DFT results

| Formula | Symmetry | System | Functional | Remark | Smallest-magnitude principal value of the ¹¹⁹Sn hyperfine tensor [MHz] | Intermediate-magnitude principal value of the ¹¹⁹Sn hyperfine tensor [MHz] | Largest-magnitude ¹¹⁹Sn A-tensor principal component [MHz] |
|---|---|---|---|---|---|---|---|
| rutile SnO$_2$ | No. 136 | niobium–zinc complex (Nb$_{\mathrm{Sn}}$–Zn$_{\mathrm{Sn}}$), charge 0, spin 1/2, about Cs symmetry, nucleus: Sn with 6 O at 2.04 to 2.09 Å, 4.82 Å from the atom with the most spin, mean of 2 alike | DFT-HSE06 | the isotropic part lacks core polarization | 11.3 | 13.8 | 13.9 |
| As1 Ga1 | - | tin–vacancy complex (Sn$_{\mathrm{Ga}}$–V$_{\mathrm{As}}$), charge +1, spin 1/2, about Cs symmetry, nucleus: Sn with 3 As at 2.71 to 2.73 Å, part of the defect, 3.32 Å from the atom with the most spin | DFT-HSE06 | this charge is never the stable one; the isotropic part lacks core polarization | -2496 | -2593 | -2690 |
| cubic C | No. 227 | tin–vacancy pair (Sn$_{\mathrm{C}}$–V$_{\mathrm{C}}$), charge +1, spin 1/2, about C2h symmetry, nucleus: Sn with 6 C at 2.09 to 2.10 Å, part of the defect, 2.09 Å from the atom with the most spin | DFT-HSE06 | the isotropic part lacks core polarization | 1104 | 1156 | 1164 |